Calculated properties

According to r2SCAN meta-GGA, ordered Rb0.8K0.2H (R-3m) (ε_biax = -1% in the (0001) plane) has a length of lattice vector a of 4.152 Å, a c-axis lattice parameter of 51.81 Å, a crystal density of 2.486 g cm⁻³, a mean nearest-neighbour distance of 2.945 Å, a min. K–1NN distance of 2.879 Å and a distance from potassium to the furthest atom in its first coordination sphere of 2.879 Å.

At the DFT (PBEsol) level, CdSbO2Cl (P21/m) shows a formation energy from the elements of -1.28 eV per atom.

According to HSE12s, In3As2 (R-3m) has a volume of 24.3 Å^3/atom.

At the HSE12s level, Sc4PdNi2Cu (R-3m) shows a calculated band gap of 0.00 eV.